DFT results

Ag6Au2Mn [P-1] by HSE06 → density of states within about 0.2 eV of the Fermi energy 0.262 states/eV per atom, spin polarization P close to the Fermi level -5.82 %, largest local spin magnetic moment μ_spin 4.630 μB
Au7Ge [Fm-3m] by r²SCAN (remark: doubtful) → density of states within about 0.2 eV of the Fermi energy 0.299 states/eV per atom